IrSF (space group #62) | r2SCAN+rVV10 | density: 8.91 g/cm³ | energy above competing phases: 60 meV/atom | cohesive energy: 4.80 eV/atom
Sn2Cu3O5 (space group #36) | HSE06+D3 | energy of formation: -1.07 eV per atom
CrInO2 (space group #166) | r2SCAN+U | net moment: 0.00 μB per atom
CdBr2Cl3 (space group #1), no spin | r2SCAN+rVV10 | density: 3.75 g/cm³ | cohesive energy: 2.09 eV/atom
PbNiO(BO3) (space group Pnma) | r2SCAN+U | shear modulus: 38 GPa | Young's modulus: 98 GPa
PdSiS3 (space group #12), start: r²SCAN | GW (G0W0 from r2SCAN) | calculated band gap: 2.29 eV
Fe8ScLuB2 (space group #191) | r²SCAN | net moment: 1.38 μB per atom
Ti3BO (space group #166) | r²SCAN | shear modulus: 92 GPa | Young's modulus: 237 GPa
Ti2Cr2AlC3 (space group P63/mmc), (10-10) surface | r²SCAN | surface energy: 2.04 J/m²
V3(PO4)2 (space group C2/m) | r2SCAN+U | energy of formation: -2.45 eV per atom
MnSi2P4 (space group Cm) | r²SCAN | shear modulus: 92 GPa | Young's modulus: 217 GPa
TaSc2MgS6 (space group #162) | r2SCAN+rVV10 (remark: the magnetic order is undecided) | largest atomic moment: 0.44 μB | magnetisation: 0.05 T | size of the spin polarisation at Fermi level: 82 % | lead of parallel spins over the best other order: 2 meV per magnetic atom
CoMnGe (space group #129) | r²SCAN | bulk modulus: 119 GPa
In3FeCaO4 (space group #8) | r²SCAN | energy of formation: -1.70 eV per atom
NiNbSi(010) surface (space group #63) | r²SCAN | surface energy: 2.52 J/m²
FeMnF6 (space group #14) | r2SCAN+U (remark: not an altermagnet) | spin polarisation of a current along its best direction: 0.00 % | largest altermagnetic splitting: 0.00 eV | mean altermagnetic splitting: 0.000 eV